First-principles data

Within GGA-PBEsol, Sb substituting for Mg (site 1 of 2) in MgS2O7 (P-1) (25% Sb) is found to have a M$_{tot}$ per cell of 1 Bohr magnetons and a largest atomic spin magnetic moment of 0.315 Bohr magnetons. Within r²SCAN, the (010) surface of FeCo2B (Pnma) (16.3 Å film) is found to have a DOS near E$_{F}$ (about ±0.2 eV) of 0.571 states/eV per atom, a spin polarisation of the electronic states near the Fermi level of -46.15 % and a largest atomic spin magnetic moment of 2.880 Bohr magnetons. Hf6InGaN (F-43m) was studied in r²SCAN, where its crystal density equals 12.46 g cm⁻³, its ⟨d$_{NN}$⟩ equals 2.432 Å, its lattice parameter along the a axis equals 8.779 Å, its average bond length from In to its 12 closest atoms equals 3.104 Å and its average bond length from Ga to its 12 closest atoms equals 3.104 Å. Within r2SCAN+D3(BJ)-ATM, a Se dopant on an O site (SeO) (3-fold site) in cotunnite hafnium oxide (Pnma) (1 in 16) is found to have a calculated largest spacing between adjacent energy levels near the Fermi level of 3.203 eV and a calculated E$_{LUMO}$ − E$_{HOMO}$ of 3.203 eV. When undoped HfO2 (monoclinic, P21/c) is measured, the band gap is 5.7 eV. An Ag dopant on a Zr site (AgZr) in monoclinic ZrS$_{3}$ (zirconium trisulfide) (P2$_{1}$/m) (12.5% Ag) was studied in DFT-LDA (remark: doubtful: the moment doesn't fit the electron count, so bands are partly filled on this k-mesh), where its M$_{tot}$ per cell equals 0.774 Bohr magnetons and its largest atomic spin magnetic moment equals 0.127 Bohr magnetons. Within r2SCAN+rVV10, Cd substituting for Mn (next to 6 Co and 2 Mn) in Mn4Co3 (R-3) (1 in 16) (remark: doubtful: it includes the strain energy of another functional's geometry) is found to have a substitutional energy of 1.3 eV. Within PBEsol+DMFT, a Pb dopant on a Sb site (Pb$_{\mathrm{Sb}}$) in trigonal Zr$_{6}$VSb$_{2}$ (P31m) (1 in 6) is found to have a largest paramagnetic-state d-shell local moment at long times of 0.278 Bohr magnetons and a largest instantaneous d-shell moment m$_{inst}$ of 1.928 Bohr magnetons. Within r²SCAN, cubic MnRuRhGe (F-43m) is found to have a DOS near E$_{F}$ (about ±0.4 eV) of 0.478 states/eV per atom, a spin polarisation of the electronic states near the Fermi level of 86.30 % and a largest atomic spin magnetic moment of 3.645 Bohr magnetons. Within HSE, Ga substituting for Nb in AlB2-type NbB2 (P6/mmm) (6.25% Ga) is found to have a DOS near E$_{F}$ (about ±0.4 eV) of 0.287 states/eV per atom. Within GGA-PBEsol, the (110) surface of cubic Ti$_{2}$CrCo (Fm-3m) (8.4 Å film) is found to have a ⟨d$_{NN}$⟩ of 2.487 Å, a slab thickness d between the centres of the outermost atoms of 6.318 Å and a min. internuclear distance of 2.415 Å. rhombohedral V$_{2}$Nb$_{3}$Ta$_{2}$C$_{7}$ (R3m) was studied in r²SCAN, where its E$_{form}$ equals -0.6 eV per atom. rhombohedral CoPt$_{2}$Cu (R3m) was studied in PET-OMat-S (machine-learned potential), where its atomic volume equals 14 Å^3/atom. The (11-20) surface of rhombohedral Pb$_{3}$Sn$_{2}$S$_{2}$Se$_{3}$ (R3m) (8.4 Å film) was studied in MS0 (remark: doubtful: the cells may differ in a second way, such as a distortion that only some of them made, so their differences needn't come from the stated change), where its ionisation energy equals 4.6 eV. LaPrRh6B4 (P6/mmm) was studied in r2SCAN+SOC, where its DOS near E$_{F}$ (about ±0.4 eV) equals 0.507 states/eV per atom, its largest atomic spin magnetic moment equals 1.908 Bohr magnetons and its magnitude of the largest atomic orbital magnetic moment equals 0.421 Bohr magnetons. A neutral Ni vacancy (VNi) in cubic Ni$_{4}$AuIn (F-43m) (24-atom cell) was studied in r2SCAN+rVV10, where its DOS near E$_{F}$ (about ±0.4 eV) equals 0.847 states/eV per atom and its largest atomic spin magnetic moment equals 0.578 Bohr magnetons. Within LDA+SOC, the (10-11) surface of rhombohedral Mg$_{4}$Pt$_{2}$Ag (R-3m) (11.5 Å film) is found to have a calculated E$_{gap}$ of 0.0 eV. A neutral Ir vacancy (VIr) in hexagonal W$_{2}$Ru$_{3}$Ir$_{3}$ (P-6m2) (24-atom cell) was studied in HSE, where its DOS near E$_{F}$ (about ±0.4 eV) equals 0.422 states/eV per atom. monoclinic PtPdNi$_{2}$Si$_{2}$Ge$_{2}$ (Pm) was studied in DFT-LDA, where its DOS near E$_{F}$ (about ±0.4 eV) equals 0.327 states/eV per atom. cubic RuPtZnAl (F-43m) was studied in HSE, where its DOS near E$_{F}$ (about ±0.2 eV) equals 0.222 states/eV per atom and its mean magnitude of the group velocity on the Fermi surface equals 10.30 10⁵ m/s. A neutral Se self-interstitial (Se$_{\mathrm{i}}$) in rhombohedral YTlSeTe (R3m) (28-atom cell, from the pure elements) was studied in r²SCAN, where its defect formation energy equals 0.7 eV. Within GGA-PBEsol, the (11-20) surface of BaVF6 (R-3) (3.7 Å film) is found to have an ionisation energy of 5.4 eV. tetragonal TaFePt$_{2}$ (I4/mmm) was studied in HISS, where its total magnetic moment per atom equals 0.7 μB/atom. Within GGA-PBEsol, N substituting for Se in Ag3TeSe3Br (R3m) (1 in 12) is found to have a substitutional energy of 2.3 eV. Within MS-PBEl, a (11-20) film of Sr2LaTe3 (about 9 Å thick ({110} on the underlying cubic axes)) is found to have a DOS near E$_{F}$ (about ±0.2 eV) of 0.328 states/eV per atom. Within HSEsol, orthorhombic Ta$_{5}$Au (Cmmm) is found to have a calculated E$_{gap}$ of 0.0 eV. Within HSE, the (0001) surface of rhombohedral MgCoO$_{3}$ (R-3) (13.5 Å film) is found to have a total magnetic moment per atom of 0.2 μB/atom. A 2D sheet of Mo2SSeTe2 (C2/m, No. 12) (1 monolayer) was studied in GW (G0W0@r2SCAN), where its calculated direct band gap equals 2.195 eV. The (10-11) surface of rhombohedral Mg$_{3}$Ni$_{2}$In$_{2}$ (R-3m) (11.5 Å film) was studied in r2SCAN+rVV10, where its DOS near E$_{F}$ (about ±0.2 eV) equals 0.446 states/eV per atom. Within PET-OMAD-S (machine-learned potential), La2Pd6Zn (P-3m1) is found to have a c$_{44}$ of 17.67 GPa, a Hill-averaged Poisson ratio of 0.370, a polycrystalline longitudinal sound velocity of 3.865 km s⁻¹, a transverse sound velocity v$_{t}$ of the polycrystalline aggregate of 1.755 km s⁻¹ and a Θ$_{D}$ (elastic) of 222.4 K. Ta6FeIr (Pm-3) was studied in HSE, where its atomic volume equals 16 Å^3/atom. Within HSE, orthorhombic Ca$_{2}$PdCuAl$_{4}$ (Amm2) is found to have a calculated E$_{gap}$ of 0.0 eV. Within GGA-PBEsol, a neutral S vacancy (VS) (6-fold site) in tetragonal Sr$_{4}$GeS$_{5}$ (I4) (40-atom cell, from the pure elements) is found to have a defect formation energy of 4.1 eV.